Calculated properties

LaIn3O6 (R3) | a calculation of effective masses (r²SCAN on HSE06's structure, without spin-orbit coupling) | average hole effective mass: 3.34 m0 | electron density-of-states effective mass: 0.29 m0 | minimum directional electron effective mass: 0.29 m0 | largest principal value of the conduction-band effective mass tensor: 0.31 m0 | vertical energy gap from the conduction band edge to the next band up: 3.10 eV | hole density-of-states effective mass: 12.31 m0